Relaxed structures from a DFT study of these cases:
- solid La(C9H15O2)3(bipy) (C9H15O2 has SMILES CC(C)C(=O)C=C([O-])C(C)C); molecular crystal, hypothetical packing copied from the Er analogue
- gaseous La(C9H15O2)3(bipy) (C9H15O2 has SMILES CC(C)C(=O)C=C([O-])C(C)C); hypothetical packing copied from the Er analogue

They can include metastable forms, forms that only their symmetry keeps from distorting, and reference structures, such as a clean host or a free molecule. Many lattices were held, and may come from another functional.

The crystal (LaC37H53N2O6), relaxed in rev-vdW-DF2 with the lattice free:
{"group": "P-1", "cell": {"a": 13.318, "b": 16.517, "c": 17.731, "alpha": 92.22, "beta": 97.4, "gamma": 95.03}, "sites": [["C", "2i", 0.0067, 0.6845, 0.1655], ["C", "2i", 0.0242, 0.724, 0.7625], ["C", "2i", 0.0257, 0.5709, 0.763], ["C", "2i", 0.0331, 0.3533, 0.9062], ["C", "2i", 0.0638, 0.9205, 0.9347], ["C", "2i", 0.0665, 0.8904, 0.0716], ["C", "2i", 0.0668, 0.8482, 0.5596], ["C", "2i", 0.0734, 0.6528, 0.8004], ["C", "2i", 0.077, 0.9599, 0.2005], ["C", "2i", 0.092, 0.4377, 0.4821], ["C", "2i", 0.093, 0.442, 0.0543], ["C", "2i", 0.0958, 0.6326, 0.2846], ["C", "2i", 0.1011, 0.0965, 0.2705], ["C", "2i", 0.1084, 0.6616, 0.205], ["C", "2i", 0.1131, 0.7793, 0.44], ["C", "2i", 0.1193, 0.8782, 0.0013], ["C", "2i", 0.1197, 0.9363, 0.1355], ["C", "2i", 0.1213, 0.7876, 0.9803], ["C", "2i", 0.1228, 0.3348, 0.9507], ["C", "2i", 0.1234, 0.4237, 0.558], ["C", "2i", 0.1322, 0.5079, 0.4514], ["C", "2i", 0.1429, 0.0133, 0.2634], ["C", "2i", 0.1464, 0.9704, 0.3386], ["C", "2i", 0.1485, 0.8415, 0.5065], ["C", "2i", 0.1592, 0.3783, 0.0284], ["C", "2i", 0.1745, 0.0701, 0.5666], ["C", "2i", 0.1866, 0.6608, 0.7936], ["C", "2i", 0.1876, 0.7359, 0.2112], ["C", "2i", 0.1918, 0.2228, 0.5536], ["C", "2i", 0.1957, 0.4797, 0.6013], ["C", "2i", 0.2008, 0.5623, 0.4988], ["C", "2i", 0.2051, 0.3987, 0.72], ["C", "2i", 0.2287, 0.9781, 0.7672], ["C", "2i", 0.2397, 0.1376, 0.0379], ["C", "2i", 0.241, 0.464, 0.6796], ["C", "2i", 0.2417, 0.1499, 0.5879], ["C", "2i", 0.2456, 0.8178, 0.552], ["C", "2i", 0.2562, 0.3855, 0.7915], ["C", "2i", 0.258, 0.6625, 0.8596], ["C", "2i", 0.2625, 0.1634, 0.6743], ["C", "2i", 0.269, 0.4159, 0.0297], ["C", "2i", 0.2764, 0.3137, 0.2377], ["C", "2i", 0.2765, 0.908, 0.7546], ["C", "2i", 0.2919, 0.3785, 0.3038], ["C", "2i", 0.293, 0.4645, 0.2736], ["C", "2i", 0.2977, 0.1199, 0.1054], ["C", "2i", 0.3035, 0.9943, 0.8932], ["C", "2i", 0.3086, 0.0402, 0.9675], ["C", "2i", 0.3333, 0.8735, 0.5597], ["C", "2i", 0.342, 0.8815, 0.8144], ["C", "2i", 0.3429, 0.4362, 0.82], ["C", "2i", 0.3549, 0.9247, 0.8846], ["C", "2i", 0.3639, 0.679, 0.8613], ["C", "2i", 0.3643, 0.1728, 0.7091], ["C", "2i", 0.3662, 0.0613, 0.1021], ["C", "2i", 0.3719, 0.021, 0.0325], ["C", "2i", 0.3733, 0.5003, 0.7767], ["C", "2i", 0.3929, 0.3686, 0.3526], ["C", "2i", 0.3946, 0.3514, 0.4298], ["C", "2i", 0.3965, 0.1916, 0.7873], ["C", "2i", 0.4075, 0.104, 0.4347], ["C", "2i", 0.4237, 0.866, 0.6085], ["C", "2i", 0.4294, 0.6829, 0.9393], ["C", "2i", 0.4373, 0.704, 0.3938], ["C", "2i", 0.4444, 0.0372, 0.3111], ["C", "2i", 0.4539, 0.5964, 0.9596], ["C", "2i", 0.4595, 0.8542, 0.1246], ["C", "2i", 0.4604, 0.7062, 0.1567], ["C", "2i", 0.4736, 0.2603, 0.0586], ["C", "2i", 0.4772, 0.3406, 0.5653], ["C", "2i", 0.4805, 0.4283, 0.5988], ["C", "2i", 0.4844, 0.3451, 0.4805], ["C", "2i", 0.4883, 0.0683, 0.392], ["C", "2i", 0.4891, 0.7948, 0.1862], ["H", "2i", 0.003, 0.1321, 0.4716], ["H", "2i", 0.0105, 0.6007, 0.0714], ["H", "2i", 0.0136, 0.4174, 0.0552], ["H", "2i", 0.0169, 0.1035, 0.0752], ["H", "2i", 0.0223, 0.089, 0.2839], ["H", "2i", 0.0355, 0.724, 0.702], ["H", "2i", 0.0364, 0.3943, 0.4474], ["H", "2i", 0.041, 0.5662, 0.7033], ["H", "2i", 0.043, 0.758, 0.9682], ["H", "2i", 0.0431, 0.5771, 0.2817], ["H", "2i", 0.0468, 0.7983, 0.4035], ["H", "2i", 0.0483, 0.7887, 0.5831], ["H", "2i", 0.0573, 0.5196, 0.793], ["H", "2i", 0.0573, 0.435, 0.2367], ["H", "2i", 0.058, 0.2806, 0.2338], ["H", "2i", 0.058, 0.783, 0.7898], ["H", "2i", 0.0638, 0.6546, 0.8613], ["H", "2i", 0.0655, 0.6804, 0.3176], ["H", "2i", 0.0674, 0.9868, 0.946], ["H", "2i", 0.0687, 0.9568, 0.3528], ["H", "2i", 0.0924, 0.7192, 0.4617], ["H", "2i", 0.0927, 0.8926, 0.6077], ["H", "2i", 0.0931, 0.4934, 0.0165], ["H", "2i", 0.0935, 0.3688, 0.5829], ["H", "2i", 0.0974, 0.9093, 0.882], ["H", "2i", 0.1007, 0.1286, 0.2172], ["H", "2i", 0.1028, 0.071, 0.5913], ["H", "2i", 0.1102, 0.521, 0.392], ["H", "2i", 0.1179, 0.2276, 0.5743], ["H", "2i", 0.1234, 0.4663, 0.1123], ["H", "2i", 0.134, 0.6122, 0.1706], ["H", "2i", 0.1379, 0.3581, 0.6974], ["H", "2i", 0.1475, 0.1353, 0.3166], ["H", "2i", 0.156, 0.061, 0.5042], ["H", "2i", 0.1596, 0.7803, 0.9294], ["H", "2i", 0.1604, 0.3287, 0.069], ["H", "2i", 0.1611, 0.7867, 0.2431], ["H", "2i", 0.1618, 0.7556, 0.0268], ["H", "2i", 0.1654, 0.9015, 0.4835], ["H", "2i", 0.17, 0.6199, 0.3148], ["H", "2i", 0.1739, 0.7725, 0.4042], ["H", "2i", 0.1764, 0.0016, 0.7223], ["H", "2i", 0.1789, 0.2158, 0.4909], ["H", "2i", 0.1814, 0.9125, 0.3353], ["H", "2i", 0.1865, 0.1845, 0.0365], ["H", "2i", 0.1908, 0.0095, 0.3851], ["H", "2i", 0.1984, 0.9064, 0.0141], ["H", "2i", 0.1988, 0.9584, 0.1327], ["H", "2i", 0.2004, 0.7572, 0.1548], ["H", "2i", 0.2063, 0.3208, 0.199], ["H", "2i", 0.2133, 0.0175, 0.5878], ["H", "2i", 0.2206, 0.0224, 0.2478], ["H", "2i", 0.2227, 0.4711, 0.2351], ["H", "2i", 0.2287, 0.3365, 0.8251], ["H", "2i", 0.2288, 0.6554, 0.914], ["H", "2i", 0.2297, 0.3691, 0.3391], ["H", "2i", 0.2331, 0.6192, 0.478], ["H", "2i", 0.2397, 0.2802, 0.5699], ["H", "2i", 0.2607, 0.7207, 0.2413], ["H", "2i", 0.2631, 0.8751, 0.6991], ["H", "2i", 0.2703, 0.4668, 0.9912], ["H", "2i", 0.2706, 0.2519, 0.2592], ["H", "2i", 0.2904, 0.1526, 0.1589], ["H", "2i", 0.2998, 0.5113, 0.3204], ["H", "2i", 0.3009, 0.4401, 0.0875], ["H", "2i", 0.3152, 0.146, 0.5662], ["H", "2i", 0.3173, 0.3706, 0.0109], ["H", "2i", 0.3224, 0.3472, 0.4532], ["H", "2i", 0.3291, 0.9286, 0.5277], ["H", "2i", 0.3415, 0.3197, 0.2052], ["H", "2i", 0.3442, 0.0575, 0.4388], ["H", "2i", 0.3582, 0.4762, 0.2418], ["H", "2i", 0.3627, 0.6714, 0.3981], ["H", "2i", 0.3767, 0.8465, 0.1059], ["H", "2i", 0.3773, 0.1559, 0.4049], ["H", "2i", 0.3789, 0.6961, 0.1343], ["H", "2i", 0.3809, 0.9898, 0.312], ["H", "2i", 0.3821, 0.8274, 0.8065], ["H", "2i", 0.3829, 0.7053, 0.9817], ["H", "2i", 0.3843, 0.5548, 0.9574], ["H", "2i", 0.3856, 0.4267, 0.8752], ["H", "2i", 0.403, 0.3081, 0.5722], ["H", "2i", 0.4036, 0.9032, 0.9326], ["H", "2i", 0.4149, 0.0467, 0.1532], ["H", "2i", 0.4156, 0.4596, 0.5734], ["H", "2i", 0.4161, 0.088, 0.2785], ["H", "2i", 0.4232, 0.1687, 0.6721], ["H", "2i", 0.4242, 0.9741, 0.0295], ["H", "2i", 0.4269, 0.2582, 0.0023], ["H", "2i", 0.4279, 0.2805, 0.102], ["H", "2i", 0.4367, 0.7662, 0.4186], ["H", "2i", 0.4405, 0.126, 0.4929], ["H", "2i", 0.4405, 0.5424, 0.7962], ["H", "2i", 0.4461, 0.7077, 0.3331], ["H", "2i", 0.4487, 0.8073, 0.2354], ["H", "2i", 0.4494, 0.5361, 0.4122], ["H", "2i", 0.4766, 0.6635, 0.2021], ["H", "2i", 0.4795, 0.4288, 0.6609], ["H", "2i", 0.4804, 0.9176, 0.1467], ["H", "2i", 0.4823, 0.9828, 0.5762], ["H", "2i", 0.4908, 0.1978, 0.0709], ["H", "2i", 0.495, 0.3081, 0.8894], ["H", "2i", 0.4957, 0.597, 0.0174], ["H", "2i", 0.4971, 0.9891, 0.7186], ["H", "2i", 0.4976, 0.4281, 0.0801], ["H", "2i", 0.4997, 0.8436, 0.075], ["La", "2i", 0.1513, 0.1607, 0.8427], ["La", "2i", 0.3588, 0.6679, 0.6603], ["N", "2i", 0.2322, 0.5489, 0.5717], ["N", "2i", 0.242, 0.0206, 0.8343], ["N", "2i", 0.2452, 0.0994, 0.9707], ["N", "2i", 0.323, 0.5149, 0.709], ["O", "2i", 0.0152, 0.0592, 0.7887], ["O", "2i", 0.0253, 0.1408, 0.9327], ["O", "2i", 0.0357, 0.2619, 0.799], ["O", "2i", 0.18, 0.2813, 0.9309], ["O", "2i", 0.1848, 0.1661, 0.7097], ["O", "2i", 0.2093, 0.6667, 0.7261], ["O", "2i", 0.2404, 0.7489, 0.5823], ["O", "2i", 0.3374, 0.199, 0.838], ["O", "2i", 0.4088, 0.6908, 0.8026], ["O", "2i", 0.4265, 0.6526, 0.5392], ["O", "2i", 0.4381, 0.808, 0.6535], ["O", "2i", 0.4716, 0.3772, 0.318]]}

A free molecule (37 C, 53 H, 1 La, 2 N and 6 O atoms), relaxed in rev-vdW-DF2:
99
pbc="F F F"
H -0.591 3.898 5.36
H 4.778 4.501 0.937
H -2.424 2.327 4.63
H 4.828 2.824 -0.946
H 1.435 4.121 3.945
H 2.875 4.463 2.529
H 0.138 -2.039 4.775
H 1.13 -2.691 -3.927
H -2.811 2.386 -3.084
H -2.1 1.034 2.496
H 2.932 1.175 -1.12
H -2.891 -3.364 1.781
H -3.536 -4.171 3.242
H -1.829 -4.398 2.771
H -4.332 -1.939 4.157
H -3.696 -1.084 2.724
H -3.192 -0.585 4.366
H 3.949 -1.567 2.522
H 3.389 -3.01 3.404
H 4.602 -1.933 4.146
H 2.246 0.947 4.808
H 3.294 0.784 3.371
H 3.928 0.377 4.992
H -3.321 -2.475 -4.305
H -2.112 -1.16 -4.331
H -2.987 -1.526 -2.825
H -2.843 -4.644 -3.057
H -2.501 -3.731 -1.558
H -1.292 -4.871 -2.203
H 3.944 -3.603 -2.038
H 4.224 -2.233 -0.929
H 5.345 -2.529 -2.292
H 3.238 -3.132 -4.485
H 4.578 -1.986 -4.689
H 2.906 -1.456 -4.998
H -0.254 0.523 -4.973
H 1.272 0.929 -4.157
H 0.83 1.752 -5.684
H 0.205 4.416 -3.078
H 1.101 4.031 -4.573
H 1.549 3.246 -3.031
H -4.07 2.227 1.172
H -5.576 2.807 0.408
H -4.029 3.634 0.078
H -4.475 -0.146 0.196
H -4.797 -0.331 -1.546
H -6.004 0.469 -0.502
H -1.999 -2.764 4.666
H 2.307 -1.543 5.125
H -0.975 -3.399 -4.21
H 3.814 -0.625 -2.785
H -1.12 2.836 -4.507
H -4.673 2.151 -1.844
O -1.22 -1.324 1.825
O 1.509 -0.693 2.061
O -0.78 -1.753 -1.382
O 1.921 -0.991 -1.177
O 0.102 1.376 -1.838
O -2.126 0.962 -0.158
C -0.503 3.323 4.436
C 3.982 3.764 0.821
C -1.516 2.454 4.039
C 4.012 2.841 -0.223
C 0.632 3.451 3.64
C 2.916 3.739 1.716
C 0.135 -1.652 3.754
C 0.936 -2.205 -2.972
C -2.16 1.935 -2.332
C -1.341 1.733 2.858
C 2.962 1.929 -0.328
C 0.731 2.699 2.46
C 1.901 2.786 1.549
C -1.06 -1.759 3.016
C 1.348 -1.14 3.246
C -0.386 -2.266 -2.484
C 2.015 -1.598 -2.303
C -0.78 1.875 -2.615
C -2.755 1.505 -1.129
N -0.248 1.846 2.093
N 1.936 1.901 0.531
C -2.654 -3.67 2.812
C -3.442 -1.451 3.731
C 3.698 -1.96 3.519
C 3.038 0.337 4.345
C -2.532 -1.976 -3.721
C -2.057 -4.129 -2.482
C 4.29 -2.558 -1.977
C 3.535 -2.08 -4.346
C 0.436 1.348 -4.738
C 0.704 3.609 -3.637
C -4.497 2.653 0.251
C -4.925 0.341 -0.683
C -2.272 -2.44 3.647
C 2.581 -1.115 4.146
C -1.451 -2.984 -3.305
C 3.429 -1.659 -2.881
C -0.261 2.452 -3.93
C -4.255 1.7 -0.928
La 0.07 -0.077 0.149

A free molecule (37 C, 53 H, 1 La, 2 N and 6 O atoms), relaxed in rev-vdW-DF2:
99
pbc="F F F"
H -0.258 3.664 5.567
H 5.044 4.227 1.045
H -2.224 2.305 4.762
H 4.841 2.83 -1.045
H 1.741 3.864 4.113
H 3.218 4.155 2.721
H 0.167 -2.217 4.55
H 1.036 -3.082 -3.677
H -2.892 2.196 -3.241
H -2.053 1.185 2.514
H 2.788 1.401 -1.322
H -3.025 -3.151 1.574
H -3.659 -4.045 2.988
H -1.985 -4.315 2.434
H -4.305 -1.863 4.122
H -3.683 -0.925 2.735
H -3.089 -0.586 4.387
H 3.91 -1.679 2.204
H 3.314 -3.178 2.96
H 4.604 -2.235 3.757
H 2.409 0.667 4.789
H 3.399 0.6 3.303
H 4.069 0.009 4.851
H -3.205 -2.32 -4.669
H -1.715 -1.352 -4.827
H -2.794 -1.09 -3.435
H -3.371 -4.163 -2.94
H -3.027 -2.982 -1.641
H -2.036 -4.454 -1.791
H 4.227 -0.253 -2.166
H 3.593 -0.343 -3.833
H 5.115 -1.173 -3.408
H 5.077 -3.189 -1.823
H 3.519 -3.858 -1.265
H 4.095 -2.299 -0.621
H -0.001 0.418 -4.89
H 1.411 1.149 -4.096
H 0.901 1.723 -5.712
H -0.225 4.511 -3.419
H 0.788 4.118 -4.835
H 1.277 3.573 -3.205
H -4.243 2.182 1.038
H -5.785 2.564 0.222
H -4.335 3.555 -0.096
H -4.367 -0.245 0.126
H -4.594 -0.515 -1.619
H -5.927 0.172 -0.649
H -2.001 -2.84 4.462
H 2.367 -1.844 4.862
H -1.142 -3.628 -3.989
H 3.253 -2.83 -3.533
H -1.231 2.609 -4.705
H -4.746 1.959 -1.99
O -1.252 -1.213 1.715
O 1.499 -0.66 1.93
O -0.923 -1.499 -1.511
O 1.836 -0.99 -1.217
O 0.078 1.555 -1.891
O -2.138 1.159 -0.172
C -0.237 3.168 4.594
C 4.173 3.591 0.877
C -1.324 2.416 4.155
C 4.065 2.821 -0.279
C 0.884 3.282 3.777
C 3.15 3.547 1.82
C 0.147 -1.741 3.568
C 0.824 -2.411 -2.843
C -2.217 1.878 -2.444
C -1.235 1.792 2.911
C 2.929 2.028 -0.438
C 0.895 2.634 2.534
C 2.039 2.723 1.59
C -1.074 -1.743 2.865
C 1.361 -1.221 3.068
C -0.527 -2.227 -2.482
C 1.921 -1.812 -2.195
C -0.833 1.91 -2.713
C -2.794 1.531 -1.206
N -0.156 1.892 2.125
N 1.948 1.975 0.47
C -2.769 -3.554 2.566
C -3.408 -1.384 3.697
C 3.677 -2.159 3.167
C 3.155 0.071 4.238
C -2.379 -1.856 -4.107
C -2.57 -3.677 -2.361
C 4.111 -0.909 -3.042
C 4.05 -2.928 -1.524
C 0.541 1.364 -4.735
C 0.415 3.738 -3.871
C -4.692 2.531 0.095
C -4.834 0.163 -0.785
C -2.294 -2.419 3.485
C 2.624 -1.333 3.918
C -1.62 -2.917 -3.293
C 3.333 -2.171 -2.652
C -0.35 2.42 -4.068
C -4.31 1.583 -1.049
La 0.035 0.071 0.072
